First-principles data

formula & symmetry & case & method & remark & result \\
\hline
Ce$_{2}$Cl$_{2}$Ge & P-3m1 & pressure: 4 GPa & PBEsol+SOC & - & N(E) within ~0.2 eV of E$_{F}$ 2.938 states/eV per atom; maximum local spin moment 0.737 μB; maximum on-site orbital magnetic moment (absolute value) 0.695 μB \\
N$_{5}$Sc$_{4}$Zr & I4/m & at the lattice parameters of Y$_{4}$ZrN$_{5}$ & HSE06 & - & N(E) within ~0.2 eV of E$_{F}$ 0.154 states/eV per atom \\
Ag5Li4 & I4/mmm & on the lattice of Ag5Cu4 & PBEsol & - & N(E) within ~0.2 eV of E$_{F}$ 0.311 states/eV per atom \\
In$_{2}$SSiTe$_{2}$ & P3m1 & - & optPBE-vdW & - & N(E) within ~0.2 eV of E$_{F}$ 0.251 states/eV per atom \\
Ti4SnSiC2 & P-6m2 & - & HISS & - & N(E) within ~0.2 eV of E$_{F}$ 0.307 states/eV per atom \\
La$_{2}$MnNi$_{3}$Sn$_{4}$ & P-4m2 & - & LDA & not the ground state & N(E) within ~0.2 eV of E$_{F}$ 0.686 states/eV per atom; DOS spin polarization near E$_{F}$ -0.69 %; maximum local spin moment 3.248 μB \\
IrY$_{3}$Zn$_{2}$ & P4/mmm & - & PBEsol & - & N(E) within ~0.2 eV of E$_{F}$ 0.711 states/eV per atom \\
Ge$_{2}$PbSi & Amm2 & - & r2SCAN & - & N(E) within ~0.2 eV of E$_{F}$ 0.060 states/eV per atom \\
CrSi & P2$_{1}$3 & biaxial ε$_{∥}$ = +1.5%, (111) plane & BEEF-vdW & doubtful: the average over energy may be far from the value at the Fermi level itself, and can even change the other way & N(E) within ~0.2 eV of E$_{F}$ 1.124 states/eV per atom \\
MnWCaP2 & I-4m2 & - & MVS & - & N(E) within ~0.2 eV of E$_{F}$ 0.475 states/eV per atom; DOS spin polarization near E$_{F}$ -16.24 %; maximum local spin moment 3.128 μB \\
AgMgPd$_{2}$ & F-43m & - & r2SCAN & - & N(E) within ~0.2 eV of E$_{F}$ 0.315 states/eV per atom; Fermi-surface average of v$_{F}$ 8.194 10⁵ m/s; energy relative to the P4/mmm phase 91.39 meV per atom \\
Ga$_{2}$Gd & P6/mmm & - & r²SCAN-L & - & N(E) within ~0.2 eV of E$_{F}$ 0.420 states/eV per atom; Fermi-surface average of v$_{F}$ 5.652 10⁵ m/s; DOS spin polarization near E$_{F}$ -9.77 %; maximum local spin moment 6.814 μB \\
In$_{4}$NSb$_{3}$ & R3m & pressure: 1.5 GPa & HSE06 & - & N(E) within ~0.2 eV of E$_{F}$ 0.126 states/eV per atom \\
Ag$_{4}$Al$_{5}$Cu & P4/mmm & at the lattice parameters of Rh$_{4}$CuAl$_{5}$ & rSCAN & - & N(E) within ~0.2 eV of E$_{F}$ 0.283 states/eV per atom \\
In$_{2}$Pd$_{4}$Zr$_{3}$ & P-3m1 & - & LDA & - & N(E) within ~0.2 eV of E$_{F}$ 0.554 states/eV per atom \\
P$_{4}$Sn$_{3}$ & P-43m & at the lattice parameters of Ge$_{3}$P$_{4}$ & revTPSS & - & N(E) within ~0.2 eV of E$_{F}$ 0.057 states/eV per atom \\
Nb4Ga3 & P6/mmm & +1% uniaxial strain along [1-100], other dimensions held & PBEsol & - & N(E) within ~0.2 eV of E$_{F}$ 0.848 states/eV per atom; total energy per atom referenced to zero strain 1.043 meV per atom; σ$_{uniaxial}$ (tensile > 0) 2.616 GPa \\
BiLa$_{3}$Sb$_{3}$Sc & Amm2 & - & LAK & - & N(E) within ~0.2 eV of E$_{F}$ 0.106 states/eV per atom \\
AlNi$_{8}$ & I4/mmm & - & HISS & - & N(E) within ~0.2 eV of E$_{F}$ 0.188 states/eV per atom; DOS spin polarization near E$_{F}$ 9.26 %; maximum local spin moment 0.780 μB \\
Al$_{4}$CoCuTa$_{2}$ & R-3m & - & OFR2 & - & N(E) within ~0.2 eV of E$_{F}$ 0.664 states/eV per atom \\
β-Sn & I41/amd & - & PBEsol+D3 & - & N(E) within ~0.2 eV of E$_{F}$ 0.483 states/eV per atom; Fermi-surface average of v$_{F}$ 12.56 10⁵ m/s \\
Cu$_{3}$V & Pm-3m & - & r²SCAN+rVV10 & - & N(E) within ~0.2 eV of E$_{F}$ 0.530 states/eV per atom; Fermi-surface average of v$_{F}$ 3.895 10⁵ m/s; DOS spin polarization near E$_{F}$ -9.28 %; maximum local spin moment 2.332 μB \\
Se$_{6}$TaTi$_{2}$ & C2/m & ε$_{biax}$ = -3.6% in the (001) plane, all other strains zero & BEEF-vdW & - & N(E) within ~0.2 eV of E$_{F}$ 0.443 states/eV per atom; total energy per atom referenced to zero strain 15.75 meV per atom; avg. in-plane stress (+ = tension) -2.928 GPa \\
Al$_{2}$NSn & P6$_{3}$/mmc & - & SG4 & - & N(E) within ~0.2 eV of E$_{F}$ 0.303 states/eV per atom \\
S$_{4}$Sn$_{3}$Te$_{2}$ & P3m1 & biaxial ε$_{∥}$ = -1%, (0001) plane & rev-vdW-DF2 & - & N(E) within ~0.2 eV of E$_{F}$ 0.379 states/eV per atom; total energy per atom referenced to zero strain 2.008 meV per atom; avg. in-plane stress (+ = tension) -1.065 GPa \\
Hf3Ge2 & P4/mbm & +2.25% shear strain between [001] and [110] & HSE06 & - & N(E) within ~0.2 eV of E$_{F}$ 0.483 states/eV per atom; total energy per atom referenced to zero strain 3.362 meV per atom; shearing stress (τ) 2.536 GPa \\
MgPtZr & P-62m & - & r2SCAN & - & N(E) within ~0.2 eV of E$_{F}$ 0.727 states/eV per atom; G$_{Hill}$ 34.42 GPa; modulus of elasticity (Hill average) 94.87 GPa; C11 169.1 GPa; C12 102.4 GPa; C13 119.4 GPa \\
4H-Ag & P6$_{3}$/mmc & under +4.5% shear between [1-100] and [11-20] & BEEF-vdW & - & N(E) within ~0.2 eV of E$_{F}$ 0.283 states/eV per atom; Fermi-surface average of v$_{F}$ 13.91 10⁵ m/s; total energy per atom referenced to zero strain 2.384 meV per atom; shearing stress (τ) 1.072 GPa \\
CoIn$_{8}$ & P-62m & ε$_{biax}$ = +1.5% in the (0001) plane, all other strains zero & PBEsol & - & N(E) within ~0.2 eV of E$_{F}$ 0.450 states/eV per atom; avg. in-plane stress (+ = tension) 1.687 GPa \\
GaTi$_{3}$ & I4/mmm & ε$_{biax}$ = +3% in the (001) plane, all other strains zero & LDA & - & N(E) within ~0.2 eV of E$_{F}$ 1.044 states/eV per atom; Fermi-surface average of v$_{F}$ 2.283 10⁵ m/s \\
C$_{3}$Mo$_{2}$Zr$_{4}$ & P3m1 & at the lattice parameters of Ta$_{4}$Mo$_{2}$C$_{3}$ & HSE06 & - & N(E) within ~0.2 eV of E$_{F}$ 0.797 states/eV per atom \\
Ir2AgCu3Al2 & R3m & -1% biaxial strain in the (0001) plane & r2SCAN & - & N(E) within ~0.2 eV of E$_{F}$ 0.405 states/eV per atom; total energy per atom referenced to zero strain 3.506 meV per atom; avg. in-plane stress (+ = tension) -4.014 GPa \\